Simulation summary

InGaZnO4 (amorphous, low density, 4.75 g/cm³), O atom (of a hydroxyl; neighbours In at 2.23 Å (which has 5 O), In at 2.26 Å (5 O), Zn at 2.37 Å (4 O); H at 0.966 Å; 0.97 Å from the defect) at interstitial H (charge +1; as a hydroxyl; nearest metals In at 2.7 Å, In at 2.8 Å, Zn at 2.9 Å, In at 3.2 Å and In at 3.6 Å), spectrum broadened by 1 eV, photon energies calibrated using the experimental ZnO peak; r²SCAN with a full core hole (remark: such values missed their lab check; a learned potential made the glass; includes a lasting rearrangement of the glass); onset of the O K-edge absorption (where the cross-section reaches 0.25 Mb): 532.98 eV; centroid of the O K-edge absorption (over 528 to 548 eV): 538.74 eV; peak energy of the O K-edge absorption (1st of 3 peaks): 534.6 eV; peak energy of the O K-edge absorption (2nd of 3 peaks): 538.9 eV; peak energy of the O K-edge absorption (3rd of 3 peaks): 541.3 eV